Computed values

According to r²SCAN+D4, the (112̄0) CdHgSTe surface in P3m1 (6.7 Å thick) has a calculated direct gap Eg,dir of 1.593 eV.
At the PBEsol level, the (11-20) surface of AlBN2 in P3m1 (5.7 Å film) shows an EA of 2.83 eV.
At the PBE level, a substitutional Cr impurity at the Mo site (Cr_Mo) (site 2 of 2) in MoSiC₂ in P3m1 (substituted fraction x = 1/8) (remark: doubtful) shows a largest single-site spin moment (m_max) of 1.201 Bohr magnetons.
At the PET-OMat-S (machine-learned potential) level, the (11-20) surface of Ge5Si in P3m1 (4.0 Å film, hydrogen-capped) shows an excess energy per unit surface area vs. the bulk and free H₂ molecules of 0.203 J/m^2.
At the rev-vdW-DF2 level, a neutral Se vacancy in WMoS3Se in R3m (24-atom cell) shows a mean outward NN displacement Δr around the defect of -0.077 Å and a largest displacement of a host atom of 0.086 Å.
According to LDA, a (100) thin film of RuNi (~8 Å slab cut parallel to {111} of the cubic parent structure, with Cu occupying the outermost Ni sites) has an avg. NN distance rNN of 2.499 Å, a separation of the outermost nuclei along the surface normal of 6.418 Å and a nearest-neighbour distance from a substitution site to the rest of the slab of 2.528 Å.
At the PET-MAD-S 1.6 (machine-learned potential) level, HfZr₃C₃N in C2/m shows a V/N of 12.7 Å³/atom.
According to PBE, Si6Sn5Ge in P31m has a modulus of rigidity (Hill average) of 38.12 GPa, a Young's modulus (Voigt–Reuss–Hill average) of 93.25 GPa, an ω_max(Γ) of the simulation cell of 356.2 cm⁻¹, a ν_VRH of 0.223, a calculated Vickers hardness (empirical relation) of 5.756 GPa and a polycrystalline P-wave velocity of 5.005 km/s.